Formula & Case & Theory & Remark & Transition-state energy (relative to the separated reactants) [eV] & Reaction energy (from the separated reactants to the adsorbed products) [eV] & Reaction energy (from the separated reactants to the separated products) [eV] \\
\hline
OH-terminated amorphous Al$_{2}$O$_{3}$ (7.2 OH nm⁻²) & reaction [C6H5N]H* + MoO2(acac)2 → [C6H5N]MoO2(acac)* + Hacac (MoO2(acac)2 = bis(acetylacetonato)dioxomolybdenum) at a full inhibitor layer of aniline (bound by aniline + OH* → C6H6N* + H2O; 4.5 per nm²), less one molecule per cell,, A = 1.11 nm² per cell & r2SCAN+rVV10 & not checked against measurements; one patch of a glass that a learned potential made; the slab has a lower form & 0.73 & -0.52 & 0.01 \\